When the band of the skeletal bend at CH bonded to two C and Ru (mixed with the antisymmetric Ru-C stretch of CH bonded to two C and Ru; the lower in wavenumber of 2 such; 2 modes per cell) at the reacting site before the step O-Ru(C5H5)* + HCOOH → O-Ru(O2CH)* + CpH (earlier: RuCp2 binds at O-H and loses Cp as CpH) on hydroxylated (101) face of α-cristobalite SiO2 with 4.9 OH nm⁻² present as single silanols (slab model with a cell area of 1.6 nm²) is calculated with r2SCAN+rVV10 (remark: such values missed their lab check in r2SCAN+rVV10), the lowest harmonic frequency in the band is 577 1/cm and the maximum harmonic wavenumber among the band's modes is 587 1/cm.